crystal	system	theory	remark	Fermi-referenced Ru 3d5/2 XPS binding energy calibrated to a single measured peak [eV]	ruthenium 3d5/2 core-electron binding energy shift (ΔCEBE) from the same level in the substrate [eV]	Ru 3d5/2 CLS in the initial-state approximation, relative to the substrate peak [eV]	core-hole screening contribution to the Ru 3d5/2 BE shift relative to the substrate signal [eV]
Ru(0001) with a quarter monolayer of atomic oxygen adsorbed at hcp hollows in a (2×2) arrangement	Ru atom (bonded to 8 C) of intact adsorbed RuCpEt(CO)2, 0.99 nm⁻² coverage	r²SCAN ΔSCF on r²SCAN+rVV10 geometries	its lab check passed, but had no case like this; at best metastable, as a reacted form is lower; less sure for a transition metal in a compound	280.69	0.70	0.43	0.27